crystal & symmetry & system & theory & ionization potential (IP) [eV] \\
\hline
Zn₃MgO₄(010) slab & Cm & 8.1 Å thick & RPBE & 5.41 \\